DFT results

* Ba2Pt5Si (I4mm): r2SCAN number of electrons in occupied 5p states per Ba atom 6.0, mean energy of the filled barium 5p states measured from the Fermi level -12.91 eV, number of electrons in occupied 5d states per Pt atom 9.2, mean energy of the filled platinum 5d states measured from the Fermi level -2.65 eV, number of electrons in occupied 3p states per Si atom 2.9, mean energy of the filled silicon 3p states measured from the Fermi level -3.79 eV
* Sc4SbAs2Se (P2/m): r2SCAN number of electrons in occupied 3d states per Sc atom 1.8, mean energy of the filled scandium 3d states measured from the Fermi level -3.01 eV, number of electrons in occupied 5s states per Sb atom 1.6, mean energy of the filled antimony 5s states measured from the Fermi level -9.86 eV, number of electrons in occupied 5p states per Sb atom 4.0, mean energy of the filled antimony 5p states measured from the Fermi level -2.87 eV
* Cs2PbBr6 (Fm-3m): r2SCAN+rVV10 number of electrons in occupied 5p states per Cs atom 6.0, occupied Cs 5p band centre relative to the VBM -6.41 eV, number of electrons in occupied 6s states per Pb atom 1.4, occupied Pb 6s band centre relative to the VBM -7.66 eV, number of electrons in occupied 6p states per Pb atom 1.8, number of electrons in occupied 4p states per Br atom 5.4
* BiCoS (P213): r2SCAN number of electrons in occupied 6s states per Bi atom 1.8, occupied Bi 6s band centre relative to the VBM -10.82 eV, number of electrons in occupied 6p states per Bi atom 2.9, occupied Bi 6p band centre relative to the VBM -3.29 eV, number of electrons in occupied 3d states per Co atom 7.9, occupied Co 3d band centre relative to the VBM -1.41 eV
* Na4CdTeO6 (C2): r2SCAN number of electrons in occupied 4d states per Cd atom 10, occupied Cd 4d band centre relative to the VBM -6.32 eV, number of electrons in occupied 5s states per Te atom 0.7, occupied Te 5s band centre relative to the VBM -8.90 eV, number of electrons in occupied 5p states per Te atom 1.3, occupied Te 5p band centre relative to the VBM -4.58 eV
* CoCuGa2 (P4/mmm): r2SCAN number of electrons in occupied 4p states per Ga atom 2.4, mean energy of the filled gallium 4p states measured from the Fermi level -4.71 eV
* K2UI8 (C2/m): r2SCAN+rVV10 number of electrons in occupied 3p states per K atom 6.0, occupied K 3p band centre relative to the VBM -13.48 eV, number of electrons in occupied 6d states per U atom 2.4, number of electrons in occupied 5f states per U atom 2.9, occupied U 5f band centre relative to the VBM -0.59 eV, number of electrons in occupied 5p states per I atom 5.3
* Ba3Pd4Sn2 (C2/m): r2SCAN number of electrons in occupied 5p states per Sn atom 3.3, mean energy of the filled tin 5p states measured from the Fermi level -2.32 eV
* MnIn(BF4)F2 (C2): r2SCAN+U number of electrons in occupied 2p states per B atom 0.8, occupied B 2p band centre relative to the VBM -8.25 eV, number of electrons in occupied 2p states per F atom 5.6, occupied F 2p band centre relative to the VBM -5.27 eV
* Rh4ZnAl3 (Pmmm): r2SCAN number of electrons in occupied 4d states per Rh atom 8.6, mean energy of the filled rhodium 4d states measured from the Fermi level -2.96 eV, number of electrons in occupied 3d states per Zn atom 10, mean energy of the filled zinc 3d states measured from the Fermi level -7.20 eV, number of electrons in occupied 3p states per Al atom 2.1, mean energy of the filled aluminum 3p states measured from the Fermi level -4.39 eV
* La3RuPt (P21/c): r2SCAN number of electrons in occupied 5d states per Pt atom 8.9, mean energy of the filled platinum 5d states measured from the Fermi level -3.46 eV
* La2CuZn4Ge3 (P-4m2): r2SCAN number of electrons in occupied 5d states per La atom 2.5, mean energy of the filled lanthanum 5d states measured from the Fermi level -2.69 eV, number of electrons in occupied 4f states per La atom 0.2, mean energy of the filled lanthanum 4f states measured from the Fermi level -1.85 eV, number of electrons in occupied 3d states per Cu atom 9.8, mean energy of the filled copper 3d states measured from the Fermi level -2.99 eV
* C17H16O3 (P-1): r2SCAN+rVV10 number of electrons in occupied 2p states per C atom 2.8, occupied C 2p band centre relative to the VBM -5.06 eV, number of electrons in occupied 1s states per H atom 0.7, occupied H 1s band centre relative to the VBM -5.75 eV, number of electrons in occupied 2p states per O atom 4.3, occupied O 2p band centre relative to the VBM -4.20 eV
* LiMgPdSn (F-43m): r2SCAN number of electrons in occupied 4d states per Pd atom 9.5, mean energy of the filled palladium 4d states measured from the Fermi level -3.44 eV, number of electrons in occupied 5s states per Sn atom 1.5, mean energy of the filled tin 5s states measured from the Fermi level -7.91 eV, number of electrons in occupied 5p states per Sn atom 3.7, mean energy of the filled tin 5p states measured from the Fermi level -2.92 eV
* V3Pd7 (C2/m): r2SCAN number of electrons in occupied 3d states per V atom 3.7, mean energy of the filled vanadium 3d states measured from the Fermi level -1.84 eV, number of electrons in occupied 4d states per Pd atom 9.3, mean energy of the filled palladium 4d states measured from the Fermi level -3.31 eV
* Zr5InBi3 (P63/mcm): r2SCAN number of electrons in occupied 4d states per Zr atom 3.2, mean energy of the filled zirconium 4d states measured from the Fermi level -2.04 eV, number of electrons in occupied 5s states per In atom 1.1, mean energy of the filled indium 5s states measured from the Fermi level -6.38 eV, number of electrons in occupied 5p states per In atom 2.3, mean energy of the filled indium 5p states measured from the Fermi level -2.91 eV